Simulation summary

We ran revTPSS on a free-standing 2D crystal of HfMoS₄ (+2.25% in-plane biaxial strain) and found that its electron work function is 6.3 eV.